With r2SCAN+rVV10, we obtain for ReSr2LiN4 (#11) a net moment of 0.00 μB per atom. With r²SCAN, we obtain for Cu3O2 (#166) a net moment of 0.19 μB per atom. Calculations on Sc6GeTe5 (#12) with r2SCAN+rVV10 yield a net moment of 0.00 μB per atom. With r²SCAN, we obtain for Sc8As3Se5 (#139) a net moment of 0.00 μB per atom. With HSE06+D3, we obtain for Ga2SrAs2O7 (#155) a net moment of 0.00 μB per atom. Calculations on Sr16Mn7HfMo8O48 (P-1) with r2SCAN+U (remark: the magnetic order is undecided) yield a net moment of 0.04 μB per atom. Calculations on NiCo4Zr5 (#12) with r²SCAN yield a net moment of 0.00 μB per atom. Calculations on TiSn4O10 (P-1) with r²SCAN yield a net moment of 0.00 μB per atom. Calculations on Ba8La15ScO32 (R-3m) with HSE06 yield a net moment of 0.00 μB per atom. With HSE06, we obtain for Cu3NaO2 (#72) a net moment of 0.00 μB per atom. Calculations on Sm2C2Te (#15) with r²SCAN (remark: 4f moments left out) yield a net moment of 0.00 μB per atom. With r²SCAN, we obtain for Zn3Nb3N (#227) a net moment of 0.00 μB per atom. Calculations on Ni17Co12 (#217) with r²SCAN yield a net moment of 1.18 μB per atom. With r2SCAN+rVV10, we obtain for TiSe2 (#166) a net moment of 0.00 μB per atom. Calculations on SiPN3 (#4) with r²SCAN yield a net moment of 0.00 μB per atom. With PBEsol, we obtain for GaHoO3 (#62) (remark: 4f moments left out) a net moment of 0.00 μB per atom.